DFT results

Task: estimate the HSE06 result for Al on the Zr site complexed with Ta on the Zr site in baddeleyite (zirconia) (in its lowest form at each charge) (remark: not checked against measurements).
Answer: ΔE^f (q = 0, hydrostatic, ΔV/V0 = -1.5%) -168 meV, ΔE^f (q = 0, hydrostatic, ΔV/V0 = +1.5%) 169 meV, change in defect formation energy at -2% biaxial strain in the (001) plane for charge state 0 -563 meV, change in defect formation energy at +2% biaxial strain in the (001) plane for charge state 0 441 meV, ΔEf (q = 0) at -1% strain under uniaxial stress along [100] -58 meV and ΔEf (q = 0) at +1% strain under uniaxial stress along [100] 64 meV

Q: What does r²SCAN give for Pt on Al's site in alpha-Al2O3 [R-3c] (in its lowest form at each charge) (remark: not checked against measurements)?
A: The (0/+) donor level above the valence band is 3.37 eV, the rate of change with pressure of ET − EV for the (+1/0) level is 15 meV/GPa and the pressure coefficient of EC − ε(+1/0) is 35 meV/GPa.

Task: estimate the HSE06 result for S on the O site complexed with Sn on the Si site in low quartz (silica) (net spin 0 μB at charge +2 and 1 μB at charge +1, in a metastable form at charge +1) (remark: it has rearranged away from the named sites; one charge is never the lowest (negative U)).
Answer: offset ΔQ of the potential energy curve minima for charge states +2 and +1 7.97 amu^½ Å and peak atomic displacement for the +2/+1 charge-state pair 0.73 Å

Task: estimate the r2SCAN+rVV10 result for the band of the Si-N stretch of NH2 bonded to Hf and Si (one mode per cell) at the reacting site after the step N-Hf(NH2)(NEtMe)2* + NH3 → N-Hf(NH2)2(NEtMe)* + HNEtMe (earlier: Hf(NEtMe)4 binds at N-H and loses NEtMe as HNEtMe, then NH3 replaces the grafted group's NEtMe with NH2, releasing HNEtMe) on β-phase Si3N4 (0001) surface with areal densities of 6.0 NH2/nm² and 6.0 NH/nm² (1.5 nm² cell) (remark: the product may have lower forms).
Answer: mean bond distance of the stretching bonds 1.758 Å and Cartesian IFC between the bonded atoms in the bond direction 17.1 eV/Å²

Q: What does HSE06 ΔSCF on r2SCAN geometries give for a B antisite on the N site complexed with a N monovacancy in h-boron nitride [P63/mmc] (at the measured lattice, charge +1, atom: B with 2 N at 1.37 to 1.38 Å, 1.6 Å from the defect) (remark: such values missed their lab check, which had only other elements)?
A: The B 1s binding energy shift with respect to the pristine bulk is 2.28 eV.

Task: estimate the r²SCAN result for an In atom (bonded to 5 O; 2.97 Å from the defect) at an O vacancy (charge +2; the missing O was bonded to 4 In; nearest metals In at 2.2 Å, In at 2.2 Å, In at 2.4 Å, In at 2.4 Å and In at 3.0 Å) in amorphous In-Zn-O with In:Zn = 5:1 (remark: such values missed their lab check, which had only other elements; a learned potential made the glass).
Answer: quadrupole coupling constant C_Q of ¹¹⁵In 174 MHz and ηQ 0.36

Q: What does r²SCAN give for an O atom (bonded to 1 In and 2 Ga; 3.33 Å from the defect) at an O vacancy (charge 0; the missing O was bonded to 1 In and 2 Ga; nearest metals Ga at 1.4 Å, In at 1.7 Å, Ga at 2.6 Å, Ga at 3.5 Å and Ga at 3.5 Å) in amorphous In-Ga-O with In:Ga = 1:5 (remark: not checked against measurements; a learned potential made the glass; includes a lasting rearrangement of the glass; with the core hole its sign may differ)?
A: The initial-state O 1s core-level binding energy shift relative to the O average in the defect-free film is -0.15 eV and the change in the atom's initial-state O 1s binding energy on introducing the defect is 0.03 eV.

Q: What does HSE06 on r2SCAN geometries give for an O atom (bonded to 3 In and 1 Ga at 1.92 to 2.63 Å) in amorphous mixed oxide of indium, gallium and zinc in the atomic proportions 2:3:1 (defect-free, quenched sample 4) (remark: such values missed their lab check; a learned potential made the glass)?
A: The ¹⁷O NMR quadrupolar coupling parameter C_Q is 2.59 MHz.

Task: estimate the RPBE//rev-vdW-DF2 result for the splitting of surface-bound CH3OH into surface-bound CH3O and H on the iridium (211) surface already carrying 1.6 ethylcyclopentadienyl ligands per square nanometer (1.82 nm² cell) (remark: not checked against measurements).
Answer: ΔE_rxn (species adsorbed separately) -0.73 eV

Task: estimate the ωB97M-V/C-PCM//B3LYP-D4 result for the aqueous cleavage of the Ta-O bond of TaO(OH)2-OTaO(OH)2 (a cluster model of Ta2O5) by HF (1 further explicit water, etchant at 1 mol/L, a path on which the metal first binds the new group) (remark: this method missed its lab check; includes the metal's uptake of water; the metal may hold too few waters; forms with a further bridge, which can be much lower, were left out).
Answer: G(reactant complex) − G(separated reactants) at 25 °C -32.4 kJ/mol, G_rel of the Ta–F bond-forming, H-transfer transition state TS1 (25 °C, zero at separated reactants) -19.7 kJ/mol, ΔG(separated reactants → intermediate) at 25 °C, with the bond still intact and a new ligand other than water on the metal -97.1 kJ/mol, ΔG‡(TS2) with respect to the separated reactants for Ta–O bond scission at 25 °C -31.5 kJ/mol and free energy of the product complex with respect to the isolated reactants at 25 °C -18.4 kJ/mol

Task: estimate the rev-vdW-DF2 result for BH3* → BH2* + H* on Rh(211) precovered with 1.7 hfac nm⁻² (1.78 nm² cell, hfac: hexafluoroacetylacetonate) (remark: the layer has a lower arrangement that the search missed; the search may have missed a lower arrangement of the layer).
Answer: d(B–H) at the transition state for the bond being cleaved 2.27 Å, imaginary frequency of the transition state (magnitude, rigid slab) 238 cm-1, total net Bader charge of the adsorbed species in the TS geometry 0.08 e and ZPE correction to the forward barrier -0.08 eV

Q: What does PW6B95-D3(BJ)//ωB97X-D3(BJ) give for the protolytic elimination of CH4 from Al(CH3)(OH)Cl + H2O to form Al(OH)2Cl in the gas phase (remark: the same calculation in ωB97M-V missed its lab check on activation energies)?
A: The H(TS) − H(separated reactants) at 298 K on the singlet (S = 0) surface is -5.4 kJ/mol.